Simulation summary

DFT-r2SCAN gives Ge3TeSe2 (100) (Pnma) an E_surf of 0.10 J/m2.

r2SCAN+rVV10 gives Ca2Sc2O5 (R-3m) a density of 3.72 g/cm3 and a cohesive energy (E_coh) of 6.53 eV/atom.

DFT-HSE06 predicts that RbMgBi (P4/nmm) has a computed band gap of 0.87 eV.

DFT-r2SCAN gives BaLaPt50 (R-3) a cell volume per atom of 15.9 Å^3/atom.

DFT-r2SCAN predicts that Na2Si2O3Se2 (C2) has a density of 2.76 g/cm3 and a cohesive energy (E_coh) of 4.86 eV/atom.

r2SCAN+rVV10 gives NbMoInB2 (Pmmn) a net spin moment of 0.00 μ_B/atom.

DFT-HSE06 predicts that LiY2FeO6 (P21/c) has a computed lowest direct bandgap of 2.92 eV.

r2SCAN+rVV10 gives AgCuAl2O4 (10-14) (R-3m) a valence band maximum below the vacuum level of 4.63 eV.

DFT-r2SCAN predicts that Zr9O2N4 (P-3c1) has a compression modulus of 199 GPa.

DFT-HSE06 gives MgZn4O5 (Cmc21) a cell volume per atom of 11.9 Å^3/atom.

DFT-r2SCAN gives Y7SnN7 (P4/mmm) a G of 77 GPa and a modulus of elasticity in tension of 193 GPa.

DFT-r2SCAN gives Ca2LaMg2Ge2O8(AsO4) (I41/acd) a net spin moment of 0.00 μ_B/atom.

DFT-r2SCAN predicts that the (112) surface of ScMgFe2Ir4 (P4/mmm) has an electron work function of 4.49 eV.

DFT-r2SCAN gives Hf3GaPbB3 (0001) (P321) a molecular H2O adsorption energy (DFT, r2SCAN) of -0.43 eV.

r2SCANh gives Ba2CaCrO6 (Fm-3m) a computed lowest direct bandgap of 1.51 eV, a density of 5.61 g/cm3 and an energy relative to the most stable decomposition products of 129 meV per atom.

DFT-r2SCAN gives RhCuAl2 (331) (Fm-3m) an E_surf of 1.58 J/m2.

r2SCAN+rVV10 predicts that P4O6S (P21/c) has a density of 2.39 g/cm3, an energy relative to the most stable decomposition products of 128 meV per atom and a cohesive energy (E_coh) of 4.68 eV/atom.

a fit to the RPA's screening (on r2SCAN's bands) gives ordered CuGa0.5Al0.5Te2 (I-4) an inverse screening length of 1.17 Å⁻¹.

DFT-r2SCAN gives TiFeGe2 (Pbam) a net spin moment of 0.00 μ_B/atom.

DFT-r2SCAN gives ordered Sn0.25Ge0.625Si0.125 (C2/m) a density of 5.06 g/cm3, an energy relative to the most stable decomposition products of 48 meV per atom and a cohesive energy (E_coh) of 3.76 eV/atom.

the study of adsorption in HSE06 (starting from r2SCAN's structures) gives β-silver aluminum oxide (100) (slab: large) a ΔE_ads(N2) at the HSE06 level of -0.23 eV.

DFT-r2SCAN gives Th3ZrNi4 (Pmm2) a transport spin polarization (negative if minority spins dominate) of 0.00 %, a smallest principal plasma frequency of 2.61 eV, a max. eigenvalue of the ω_p tensor of 3.87 eV, a resistivity–MFP product of 17.3 10⁻¹⁶ Ω m², a best-axis ρλ product of 12.4 10⁻¹⁶ Ω m² and a ρ_0λ along the worst transport axis of 25.1 10⁻¹⁶ Ω m².

r2SCAN+U gives Nb3Cu2Tl2 (P4/mmm) a density of 10.00 g/cm3 and a total DOS at the Fermi energy of 0.55 per eV per atom.

DFT-HSE06 predicts that W3Se5S (Cmc21) has a computed band gap of 1.66 eV.